Calculated properties

* gaseous CoI3: PBE0-D3(BJ) (remark: a ground state's spin is unsure) minimum Co-I distance from the central atom to a ligand 2.425 Å, longest center-to-ligand Co-I distance 2.548 Å, q_IAO of the central Co 0.98 e, Bader partial charge on the Co centre 0.86 e